bare p(2×2) reconstruction of Si(100), dimers buckled, reaction SiMe3Cl → SiMe3* + Cl* (dissociative adsorption), 1.18 nm² cell | r²SCAN+rVV10 | d(Si-Si) of the new bond, product 2.37 angstrom | formed Cl-Si bond length in the final state (FS) 2.09 angstrom
H-covered Si(001)-2×1, with one Ge atom just under the site, reaction Si3H8(g) + H* → SiH3* + Si2H6(g) (exchange with a surface group; the molecule's Si atom gives one of its own H atoms to the leaving group, and takes the surface's) at a surface Si atom, 2.36 nm² cell | r²SCAN+rVV10 | d(Si-Si) of the new bond, product 2.33 angstrom | formed Si-H bond length in the final state (FS) 1.49 angstrom